Simulation summary

We ran PET-OMat-S (machine-learned potential) on Cu2O (cuprous oxide) [Pn-3m] (biaxial ε_∥ = +0.75%, (001) plane) and found that its strain energy is -0.149 meV/atom and its mean biaxial stress (tension positive) is -0.194 GPa.

When In2O3 (indium oxide) [C2/m] (+2% biaxial strain in (100), no Poisson relaxation) is calculated with PBEsol, the calculated smallest direct gap is 0.757 eV. As measured, In2O3 (Ia-3) has an optical gap of 3.75 eV (direct, undoped).

We ran r2SCAN on a free-standing 2D crystal of Sc2Te3 (scandium(III) telluride) (uniaxial strain ε_xx = +2%, x ∥ shortest lattice vector) and found that its frequency of the lowest Γ-point optical mode (negative values denote imaginary frequencies) is 44.58 cm^-1.

When a free-standing 2D crystal of ordered W0.5Mo0.5O3 is calculated with HSE06 (remark: doubtful), the ionization potential (IP) is 9.2 eV.

We ran PBEsol on ordered Mg0.5Zn0.5Se [Cm] and found that its calculated smallest direct gap is 1.751 eV.

We ran r2SCAN on CuAu-ordered GaAlN2 [P-4m2] and found that its volume per atom is 11 A^3/atom.

When TiNbSr2O6 [P4/mmm] is calculated with SevenNet-l3i5 (machine-learned potential), the volume per atom is 13 A^3/atom.

When TiAl2SrO6 [R32] is calculated with rigid-ion Morse (force field), the frequency of the lowest Γ-point optical mode (negative values denote imaginary frequencies) is -208.6 cm^-1.